Crystal  System  Functional  Nearest-neighbour C–Ru spacing (minimum) [Å]  avg. Bader charge (C solutes) [e]  Mean Voronoi volume V_Vor per C impurity atom [Å^3]
carbon as an impurity at the asymmetrical 52.2° (3 -4 0)//(2 -11 10) boundary (Σ = 75) in RuAl with the CsCl structure  lowest arrangement found, 1.5 solute atoms per nm²  r2SCAN  1.94  -1.39  8.5